formula	system	method	remark	Eb (positive = bound) vs. 2 isolated interstitial H atoms 6.9 Å into a-InGaZn4O7, EF at the VBM of a-InGaZn4O7 [eV]	BE (positive if bound) vs. 2 separate interstitial H 6.9 Å into a-InGaZn4O7, EF at the a-InGaZn4O7 gap centre [eV]	interstitial-H binding energy (positive if bound) relative to 2 separate H_i 6.9 Å into amorphous InGaZn4O7, Fermi energy at the a-InGaZn4O7 CBM [eV]
defect complex V_O + 2 H near the heterointerface of an amorphous Al2O3 film on amorphous InGaZn4O7	1.0 angstroms inside the InGaZn4O7 (amorphous) from interface 1	r2SCAN meta-GGA	one site in one model; a lower structure may be missing; the passivant doesn't stay bonded at the defect; not checked against measurements	-0.98	-0.98	-0.98